Computed values

Task: estimate the DFT-r2SCAN result for an O atom (bonded to 2 In and 2 Ga; 2.99 Å from the defect) at an O vacancy holding two H (charge +2; as one H on metal and a hydroxyl; the missing O was bonded to 2 In, 1 Ga and 1 Zn; nearest metals Ga at 2.0 Å, In at 2.2 Å, Zn at 2.5 Å, In at 2.5 Å and Zn at 3.2 Å) in non-crystalline InGaZnO₄ (remark: not checked against measurements; a learned potential made the glass; without the cell's charged background, about 0.2 eV higher per unit of positive charge; with the core hole its sign may differ).
Answer: O 1s binding energy shift in the initial-state approximation, relative to the O mean in the pristine film 0.30 eV and initial-state chemical shift of the O 1s XPS binding energy from the same atom's defect-free value 0.14 eV